Ga2Sr (P6/mmm, No. 191) (uniaxial [1-100] strain of +3%) was studied in MACE-MPA-0 (machine-learned potential), where its E(ε) − E(0) equals 6.225 meV atom⁻¹ and its stress along the uniaxial loading direction (positive for tension) equals 2.464 GPa.
Within rVV10, C16H22Br6F2P2Sn (P-1, No. 2) is found to have a theoretical E_g (direct) of 1.559 eV.
BaSrLaTaO6 (Cm) (+3% uniaxial strain along [001], other dimensions held) was studied in HSE06, where its avg. NN distance r_NN equals 2.173 angstrom, its shortest La–neighbor distance in the first coordination shell equals 2.384 angstrom and its longest La bond length in the first coordination shell equals 2.441 angstrom.
Within r2SCAN, Zr3Ta5N8 (Amm2) is found to have an E_form of -1.4 eV/atom.
Ti3ZrSe12 (Cm, No. 8) (uniaxial [100] strain of -0.5%) was studied in GFN1-xTB (tight binding) (remark: doubtful), where its E(ε) − E(0) equals 0.431 meV atom⁻¹ and its stress along the uniaxial loading direction (positive for tension) equals -1.345 GPa.
Within BLYP, Mg3TaAu4 (P4/mmm) is found to have a DOS within ~0.2 eV of E_F of 0.429 states/eV per atom.
Within HSE06, AlPd2Y (P6_3/mmc, No. 194) ((0001) in-plane biaxial strain of +1%) is found to have a mean atomic volume of 19 Å3/atom.
Ru4Pd4Ni (I4/mmm) was studied in optB86b-vdW, where its DOS within ~0.2 eV of E_F equals 1.439 states/eV per atom.
Within HSE06, PbSrH2O2ClBr (P3m1, No. 156) (uniaxial ε_[11-20] = +1.6%, ε_⊥ = 0) is found to have a theoretical E_g of 4.1 eV.
Within LDA, Fe4CoPd2Ni (I4/mmm) (remark: without LO-TO splitting) is found to have a highest phonon wavenumber at q = 0 (without LO–TO splitting) of 315 cm⁻¹.
AuCa2O2Cl (R-3m, No. 166) ((0001) in-plane biaxial strain of +2%, no out-of-plane cell relaxation) was studied in PBEsol, where its electron band mass equals 0.57 mₑ.
Within PBEsol, Al5Ga3As8 (Cm, No. 8) (uniaxial [001] strain of +1.5%) is found to have an E(ε) − E(0) of 1.683 meV atom⁻¹ and a stress along the uniaxial loading direction (positive for tension) of 1.604 GPa.